CoAl (space group Pm-3m), randomly placed interstitial O atoms, 2.8 per 100 lattice sites, begun with parallel moments | PBEsol (remark: the interstitials may not be on their most stable site) | r.m.s. atomic displacement √⟨u²⟩ relative to the lattice sites: 0.11 angstrom | maximum principal strain of any cell against the equal-volume ideal crystal, uncertainty up to 2 percentage points: 0.7 % | average number of Al neighbors per interstitial atom: 3.6 | average number of Co neighbors per interstitial atom: 2
a free-standing (011) film of 8 cation layers cut from polar orthorhombic (Pca21) Hf0.5Zr0.5O2, polar axis c, Hf and Zr in alternate planes, at +1.5% biaxial strain, bare | r²SCAN+rVV10 (remark: not checked against measurements; it may have no barrier to the lower form; only metastable) | average M–O_2c bond length on the negative polar face: 2.01 angstrom | average Bader charge of 2-fold cation-coordinated oxygen at the negatively polarized surface: -1.25 e | average M–O_3c bond length on the negative polar face: 2.13 angstrom | average Bader charge of 3-fold cation-coordinated oxygen at the negatively polarized surface: -1.32 e
the gas-phase dissociation Ni(vtms)(CO)3 → Ni(CO)3 + SiMe3(vinyl), vtms: vinyltrimethylsilane | B2GP-PLYP-D3(BJ)//ωB97X-D3(BJ) (remark: not checked against measurements) | BDE at 0 K: 1.29 eV
amorphous indium gallium oxide with an atomic In:Ga ratio of 1:2, defect-free, quenched sample 3 | HSE06 ΔSCF on r²SCAN geometries (remark: such values missed their lab check; a learned potential made the glass) | shift in the average binding-energy separation (O 1s minus In 3d) with respect to crystalline In2O3: 0.23 eV | change in the mean core-level separation Eb(O 1s) − Eb(Ga 2p) compared with the β-Ga2O3 crystal: -0.30 eV
the transition state in the aqueous cleavage of the Si-O bond of SiH(CH3)2-OSiH3 (a cluster model of a silylated oxide or low-k film) by water, 3 further explicit waters, in pure water, direct path with no adduct; at this point: Si-O forms, Si-O breaks and 4 H transfers | ωB97M-V/SMD//B3LYP-D4 | WBI of the Si–O bond to the leaving group: 0.37 | IAO atomic charge at the Si centre: 1.35 e | IAO partial charge of the leaving oxygen atom: -1.01 e | Wiberg index of the developing Si···O bond: 0.50
SiC (space group F-43m), in biaxial tension in (110), equal strains in the plane, free along its normal | PBEsol (remark: not checked against measurements) | ideal biaxial tensile strength σid (first peak in true stress): 45.4 GPa | in-plane equibiaxial strain ΔL/L0 at the stress peak: 18 %
gaseous Fe(CO)2(NO)2, name: dicarbonyldinitrosyliron | G0W0@ωB97X-D3(BJ)//ωB97X-D3(BJ) (remark: not checked against measurements; spin-contaminated) | negative of the energy of occupied level 1 relative to vacuum, counted from the highest, degenerate levels grouped: 8.2 eV | negative of the energy of occupied level 2 relative to vacuum, counted from the highest, degenerate levels grouped: 8.6 eV | negative of the energy of occupied level 3 relative to vacuum, counted from the highest, degenerate levels grouped: 8.7 eV | negative of the energy of occupied level 4 relative to vacuum, counted from the highest, degenerate levels grouped: 8.9 eV | negative of the energy of occupied level 5 relative to vacuum, counted from the highest, degenerate levels grouped: 9.3 eV | negative of the energy of occupied level 6 relative to vacuum, counted from the highest, degenerate levels grouped: 9.3 eV
a-InGaZnO (In:Ga:Zn = 3:2:1), In atom (neighbours O at 2.02, 2.07, 2.18, 2.22, 2.30 and 2.50 Å; nearest metal In at 3.00 Å), defect-free, quenched sample 5 | LAK ΔSCF on r²SCAN geometries (remark: not checked against measurements; a learned potential made the glass) | In 3d XPS binding energy shift vs. the mean over In atoms in the defect-free film: -0.12 eV
SiH2I2* decomposition to SiHI2* + H* over Co/Si-terminated CoSi(100) with 13.7 atoms/nm² of predeposited silicon, 1.17 nm² cell | optB88-vdW//rev-vdW-DF2 (remark: the same calculation in rev-vdW-DF2 missed its lab check on clean surfaces' barriers) | forward activation barrier from the adsorbed reactant: 0.39 eV | Ea,rev (from separately adsorbed products): 1.47 eV | apparent activation barrier, referenced to the gas-phase reactant: -0.32 eV
gas-phase protolysis YCp3 + HI → YCp2I + CpH | transition-state theory with Eckart tunneling on ωB97M-V//ωB97X-D3(BJ) (remark: this method missed its lab check on rates) | log10 k_HPL at 100 °C (k in cm³/molecule/s): -14.3 | log10 k_HPL at 200 °C (k in cm³/molecule/s): -14.1 | log10 k_HPL at 300 °C (k in cm³/molecule/s): -13.9 | log10 k_HPL at 400 °C (k in cm³/molecule/s): -13.8
Langmuir–Hinshelwood step cyclo[C(CHCH2)CH(O)CHCHCH](a) + O(a) → cyclo[C(CHCH)CH(O)CHCHCH](a) + OH(a) over Rh(100) | harmonic transition-state theory on RPBE//rev-vdW-DF2 | log₁₀(k1/s⁻¹), forward step, per site with θ = 1 for each adsorbed reactant, T = 200 °C: -2.0 | log₁₀(k1/s⁻¹), forward step, per site with θ = 1 for each adsorbed reactant, T = 300 °C: 0.5 | log₁₀(k1/s⁻¹), forward step, per site with θ = 1 for each adsorbed reactant, T = 400 °C: 2.2 | lg(k_rev/s⁻¹) at 300 °C, site-normalised, unit coverages: 1.3
reaction Ti(C6H6)2* → Ti(cyclo[CCHCHCHCHCH])(C6H6)* + H* on Si-terminated TiSi(210) (axes b < c < a) | harmonic transition-state theory on optB88-vdW//rev-vdW-DF2 (remark: the same calculation in rev-vdW-DF2 missed its lab check on barriers; an adsorbate's ring lies on the surface, and has nearly left its metal) | lg(k_rev/s⁻¹) at 300 °C, site-normalised, unit coverages: 5.8
amorphous In-Zn oxide (In:Zn = 1:1), In atom (bonded to 5 O; 3.60 Å from the defect) at an O vacancy (charge 0; the missing O was bonded to 3 In; nearest metals In at 2.0 Å, In at 2.3 Å, In at 2.6 Å, Zn at 3.2 Å and Zn at 3.3 Å) | HSE06 on r²SCAN geometries (remark: such values missed their lab check, which had only other elements; a learned potential made the glass; it may ionize in a larger cell) | indium-115 quadrupolar coupling C_Q: -304 MHz
ordered AlSb0.125As0.875 (space group F-43m, no. 216), Li_i, an ordered alloy | r²SCAN with HSE06 band edges + a hydrogenic model with r²SCAN's band mass (remark: a lower state may be missing) | transition level ε(+1/0) measured from the VBM: 1.62 eV | transition level ε(+1/0) measured down from the CBM: 0.03 eV
(OH + H)/Si0.5Ge0.5(100) (Si–OH and Ge–H on each dimer, alternate sides of the row), C atom (in C5H2F6O2; bonded to O and 2 C) of reacted hexafluoroacetylacetone (enol) (inserted into a surface Ge-Si bond), coverage 0.82 per nm² | r²SCAN ΔSCF on r²SCAN+rVV10 geometries (remark: not checked against measurements; one random arrangement of the alloy; other products may be lower; less sure, as electrons probably drifted into a level that the hole pulls down) | C 1s core-level shift (CLS) with respect to the C atom of the free Hhfac molecule that is bonded to O and 2 C and lies 1.31, 1.36 and 1.52 Å from its heavy neighbours: -3.25 eV | final-state (screening) part of the C 1s shift (relative to C bonded to O and 2 C in gaseous Hhfac, 1.31, 1.36 and 1.52 Å from its heavy neighbours): -1.61 eV
aluminum nitride AlN, Zr_Al-S_N pair, charge -1, spin 1/2, about C1 symmetry, nucleus: Al with 4 N at 1.83 to 1.91 Å, 3.12 Å from the atom with the most spin | HSE06 (remark: the ground state is unsure; the isotropic part lacks core polarization) | smallest-magnitude principal value of the ²⁷Al hyperfine tensor: 8.00 MHz | intermediate-magnitude principal component of A(²⁷Al): 8.66 MHz | principal ²⁷Al hyperfine coupling of largest magnitude: 11.4 MHz
gallium nitride GaN, H_i-Sn_Ga pair, net spin 1 μB at charge +1 and 0 μB at charge 0, in a metastable form at charge 0 | HISS (remark: one charge is never the lowest (negative U); such barriers missed their lab check, and real ones can be far lower) | height of the crossing point above the initial-state minimum in the configuration coordinate diagram, electron capture at q = +1: 0.10 eV | ΔEb for e⁻ capture (Marcus), initial charge state +1: 0.11 eV | Eb,p (classical, CC diagram, q = 0 before capture): 1.09 eV | Marcus hole-capture barrier, q = 0: 0.76 eV
reaction Al(N(CH3)2)(hfac)* → Al(N(CH3)2)* + hfac* on Al/Cu-terminated θ-CuAl2(101), hfac: hexafluoroacetylacetonate | rev-vdW-DF2 (remark: this method puts whole depositions too far uphill; the surface itself rearranges) | surface reaction energy ΔE, each adsorbate in its own cell: 1.05 eV
bare (010) β-Ga2O3, surface Ga atom (bonded to 3 O, and to F of the adsorbate; 0.1 Å below the adsorbate-free surface's top heavy atom; Ga-O 1.80 to 1.88 Å, Ga-adsorbate F 1.89 Å) beside reacted HF (split into F (on Ga) and H (on O)), coverage 0.73 per nm² | HSE06 ΔSCF on r²SCAN+rVV10 geometries (remark: its lab check passed, but had no case like this; the surface is metastable, as it has a lower form; other products may be lower) | Ga 2p3/2 core-level shift with respect to the substrate line: 1.10 eV
Si dangling-bond defect of the Si_2O≡Si type near the interface of HfO2 on Si(001), 0.4 Å into the Si from interface 1, the upper (001) face of Si against HfO2, total charge 0, reaction: Si-H → bare Si + H in a nearby bond | r²SCAN + harmonic transition-state theory (remark: one path at one site in one model; the products have a lower arrangement; only H's modes are counted, with one too many at the saddle; no tunnelling; the same calculation in HSE06 missed its lab check) | ratio of reverse rate constants for H and D, kr(H)/kr(D), at 125 °C: 1.1 | ratio of reverse rate constants for H and D, kr(H)/kr(D), at 400 °C: 1.0
amorphous In2O3, In atom (bonded to 6 O at 2.01 to 2.60 Å), defect-free, quenched sample 5 | HSE06 on r²SCAN geometries (remark: such values missed their lab check, which had only other elements; a learned potential made the glass) | indium-115 quadrupolar coupling C_Q: -411 MHz
rhombohedral LaAlO3 (space group R-3c), Ca on La's site next to interstitial H, in its lowest form at each charge | DD-r²SCAN (remark: rough, as the host's stress is far from linear; not checked against measurements) | relaxation volume of the defect with charge 0: 0.9 Å³ | strain derivative of the formation energy in charge state 0 under tensile biaxial strain in the (001) plane: -39 meV/% | lowest slope of formation energy vs. tensile strain among defect orientations, uniaxial stress along [100], charge 0: -23 meV/% | maximum ∂E_form/∂ε over orientations, uniaxial tension along [100] with lateral relaxation, charge state 0: -2 meV/%
glassy AlOF, ligand transfer F* + AlCl3 → Cl* + AlFCl2, which hands Cl to a top Al atom (originally bonded to 4 F and 2 O), 1.39 nm² cell | RPBE//r²SCAN+rVV10 (remark: r2SCAN+rVV10 missed its lab check on barriers; a higher saddle may lie on the way; a more strongly bound state lies off this path; one site of one small amorphous model; the saddle covers only part of the step; the saddle may be that of another motion; the starting site has a lower form) | overall activation barrier including product desorption (maximum energy increase from any state to a subsequent one): 0.95 eV
elementary step *CH2N → *CH2 + *N on tetragonal-phase MoSi2(110) with mixed Mo/Si termination | rev-vdW-DF2 | C–N distance in the transition state, breaking bond: 2.21 angstrom | TS imaginary mode frequency with a frozen slab (absolute value): 365 cm-1 | net adsorbate charge at the transition state from Bader analysis: -2.07 e | ZPE(TS) − ZPE(reactant state): -0.10 eV
amorphous gallium zinc oxide with an atomic Ga:Zn ratio of 1:2, Zn atom (bonded to 4 O; 3.31 Å from the defect) at an O vacancy (charge 0; the missing O was bonded to 1 Ga and 3 Zn; nearest metals Ga at 1.4 Å, Zn at 1.6 Å, Zn at 2.2 Å, Zn at 2.3 Å and Zn at 3.2 Å) | LAK on r²SCAN geometries (remark: such values missed their lab check; a learned potential made the glass; the sign means little, as η is near 1) | ⁶⁷Zn quadrupole coupling constant (C_Q): -31.8 MHz
Mo(PF3)6* dissociation to Mo(PF3)5* + PF3* on β-Mo2N(001) (Mo/N termination) | r²SCAN+rVV10//rev-vdW-DF2 (remark: this method puts whole depositions too far uphill) | surface reaction energy ΔE, each adsorbate in its own cell: -2.92 eV
α-cristobalite SiO2(101) surface with 4.9 single silanols/nm², etch step (*CH2)SiF3 + H2O(g) → *CH3 + SiF3(OH)(g) (H2O breaking the last Si-C back bond), 1.63 nm² cell | transition-state theory on HSE06-D3(BJ)//r²SCAN+rVV10 (remark: r2SCAN+rVV10 missed its lab check on barriers) | log10 reaction rate (s⁻¹ per free site, from gas, 1 Torr, 25 °C): -23.3 | log10 reaction rate (s⁻¹ per free site, from gas, 1 Torr, 250 °C): -12.8 | log10 reaction rate (s⁻¹ per free site, from gas, 1 Torr, 600 °C): -7.0 | log10 of the rate constant in s⁻¹ for reaction from the adsorbed state at 25 °C: -21.9 | log10 of the rate constant in s⁻¹ for reaction from the adsorbed state at 250 °C: -7.8 | log10 of the rate constant in s⁻¹ for reaction from the adsorbed state at 600 °C: -0.3
zinc oxide ZnO, Li_i-Mg_Zn pair, charge +1, Cs symmetry, atom: the defect's Mg, with 4 O as neighbours | r2SCAN | largest wavenumber from the one-atom partial Hessian (rest of the lattice frozen): 397 cm-1 | Einstein wavenumber along the intermediate principal axis (all other atoms fixed): 386 cm-1 | Einstein wavenumber along the softest principal axis (all other atoms fixed): 375 cm-1
gaseous Zn(OiPr), name: isopropoxozinc | G0W0@ωB97X-D3(BJ)//ωB97X-D3(BJ) (remark: not checked against measurements) | negative of the energy of occupied level 1 relative to vacuum, counted from the highest, degenerate levels grouped: 8.3 eV | negative of the energy of occupied level 2 relative to vacuum, counted from the highest, degenerate levels grouped: 9.5 eV | negative of the energy of occupied level 3 relative to vacuum, counted from the highest, degenerate levels grouped: 9.8 eV | negative of the energy of occupied level 4 relative to vacuum, counted from the highest, degenerate levels grouped: 10.4 eV | negative of the energy of occupied level 5 relative to vacuum, counted from the highest, degenerate levels grouped: 12.6 eV | negative of the energy of occupied level 6 relative to vacuum, counted from the highest, degenerate levels grouped: 13.3 eV
a-InGaZnO (In:Ga:Zn = 3:1:1), Zn atom (bonded to 4 O at 1.96 to 1.98 Å), defect-free, quenched sample 5 | HSE06 on r²SCAN geometries (remark: such values missed their lab check; a learned potential made the glass) | ⁶⁷Zn quadrupole coupling constant (C_Q): 16.9 MHz
dissociation of adsorbed Si2Cl6 into 2 adsorbed SiCl3 on the Si-terminated CoSi2(111) surface precovered with 8.1 Cl per nm², 1.12 nm² cell | rev-vdW-DF2 (remark: this method missed its lab check on clean surfaces' barriers; the barrier may be too high, as the path starts above the reactants' lowest state; the layer rearranges into a higher form than its reference, and a lower one may exist; only an estimate, as no saddle converged; the clean surface's value is doubtful; further bonds break past the saddle) | ΔETS relative to the clean surface (gas-phase reference for both): 4.28 eV
polar orthorhombic (Pca21) ZrO2 with Lu on 6.25% of the cation sites and compensating vacancies on 1.56% of the O sites, (001) film at +2% biaxial strain, one quasi-random Zr30Lu2O63 cell, lowest unconstrained path found for polarization reversal in 32 formula units | HSE06 on r²SCAN+rVV10 geometries | calculated energy gap (at the transition state): 5.1 eV